## Cu substituting for Sc at the Σ5 (210)[001] symmetric tilt grain boundary in L12 Al<sub>3</sub>Sc, with 0.89 solute atoms per square nanometre
DFT (r2SCAN) results
remark: not checked against measurements
segregation energy relative to the equivalent site in bulk Al<sub>3</sub>Sc (negative if bound), most stable site: -1.24 eV

## Cu4 cluster on Ru(0001), prior to any reaction with the substrate
RPBE results
remark: the same calculation in r2SCAN+rVV10 missed its lab check
energy of the heaped or upright form less the flat-lying form: 0.78 eV

## free pair of neutral zinc and tellurium atoms, most stable electronic state found within the spin-unrestricted approach
scalar-relativistic r2SCAN results
net number of unpaired electrons at 0.3 Å: 0.00
net number of unpaired electrons at 0.35 Å: 2
net number of unpaired electrons at 0.5 Å: 2
net number of unpaired electrons at 0.6 Å: 2
net number of unpaired electrons at 0.7 Å: 2
net number of unpaired electrons at 0.8 Å: 0.00

## bare Rh(111), reaction MoF6 → MoF5* + F* (dissociative adsorption), 0.99 nm² cell
r2SCAN+rVV10 results
remark: r2SCAN+rVV10's magnetism here may be an artefact
TS bond length of the Mo–F bond that is cleaved: 2.61 angstrom
lower-bound estimate of the transition structure's imaginary frequency: 82 cm⁻¹

## germanium (Ge) in Fd-3m, cubic, Ge-site P impurity at the 90-degree Shockley partial dislocation, Burgers vector 1/6⟨112⟩, line along ⟨110⟩, glide plane (111), core structure: glide set, with the double-period reconstruction, one defect per 16.1 Å of line
DFT (r2SCAN) results
distance between phosphorus and its closest atom in the bulk, charge +1: 2.43 angstrom
Löwdin atomic charge on P in the bulk (q = +1): 0.07 e

## O interstitial in amorphous In-Zn-O (In:Zn = 2:1), at a site where it rests at charge 0 as a peroxide ion, with O bonded to Zn at 1.96 Å, In at 2.20 Å, In at 2.56 Å, and O bonded to Zn at 2.03 Å, In at 2.23 Å
DD-PBE0 results
remark: a learned potential made the glass; not checked against measurements, and a related check on crystals missed; a single hole may be bound too weakly; one site in one model
(0/-) CTL below the CBM: 0.49 eV
(-/2-) CTL below the CBM: 0.89 eV
acceptor ionization energy (0/-): 1.97 eV
(-/2-) CTL above the VBM: 1.57 eV

## bixbyite diindium trioxide, nitrogen–fluorine defect pair (N<sub>O</sub>–F<sub>O</sub>), charge +1, spin 1/2, about C1 symmetry, nucleus: O with 4 In at 2.11 to 2.26 Å, 2.91 Å from the atom with the most spin
PBEsol on HSE06 geometries results
Fermi contact hyperfine coupling a<sub>iso</sub> of ¹⁷O: -4.48 MHz
oxygen-17 anisotropic hyperfine constant b, defined by A∥ = a + 2b: -8.93 MHz
e²qQ/h for ¹⁷O: -2.45 MHz
net unpaired spin inside the atomic Voronoi polyhedron: 0.051 electrons

## hydroxylated α-cristobalite SiO<sub>2</sub>(101) with 4.9 OH/nm² as single silanols, ordered monolayer of the silanetriol C2H8O3Si (O-H* + R-Si(OH)3 → O-Si(OH)2R* + H2O, R = ethyl), 2.45 × 10¹⁴ molecules/cm², 1 per cell
BEEF-vdW on rev-vdW-DF2 geometries results
remark: this kind of calculation missed its lab check; such changes were mostly too negative; the silanes aren't cross-linked
Φ<sub>coated</sub> − Φ<sub>uncoated</sub> (step in E<sub>vac</sub> at zero band bending): -0.01 eV

## gas-phase reaction Al(N(CH3)2)2Cl → Al(N(CH3)2)Cl + N(CH3)2
RPBE//PBE0-D3(BJ) results
remark: not checked against measurements
enthalpy of reaction at 298 K: 309.3 kJ/mol

## a-InGaZnO<sub>4</sub>, O atom (bonded to 3 Ga; 2.86 Å from the defect) at interstitial H (charge +1; as a hydroxyl; nearest metals Ga at 2.4 Å, Ga at 2.7 Å, Zn at 2.7 Å, Ga at 2.8 Å and Ga at 3.2 Å)
LAK on r2SCAN geometries results
remark: such values missed their lab check; a learned potential made the glass; includes a lasting rearrangement of the glass
¹⁷O C_Q: 5.02 MHz

## amorphous Al2O3 with 7.2 OH per nm², reaction [C2H5O]* + Ru(tmm)(CO)3 → [C2H5O]Ru(tmm)(CO)2* + CO (Ru(tmm)(CO)3 = tricarbonyl(trimethylenemethane)ruthenium) at a full inhibitor layer of ethanol (bound by EtOH + OH* → C2H5O* + H2O; 5.4 per nm²), 1.11 nm² cell
rev-vdW-DF2//r2SCAN+rVV10 results
remark: not checked against measurements; one patch of a glass that a learned potential made; the slab has a lower form
transition-state energy relative to the separated reactants: 1.72 eV
activation barrier from the adsorbed state: 2.19 eV
reaction energy to the adsorbed products, relative to the separated reactants: 1.68 eV
net reaction energy with reactants and products at infinite separation: 1.69 eV

## zinc blende Si<sub>0.5</sub>Ge<sub>0.5</sub>, silicon interstitial (Si<sub>i</sub>), an ordered alloy, charge +2, atom: Si with 4 Si at 2.48 to 2.49 Å and 6 Ge at 2.85 Å, part of the defect
HSE06 ΔSCF on r2SCAN geometries results
remark: such values missed their lab check; one k-point can split like atoms by about 0.3 eV; the frozen core may make Si's shifts 10 to 20% too large
Si 2p core-electron binding energy shift (ΔCEBE) relative to the pristine lattice: 1.79 eV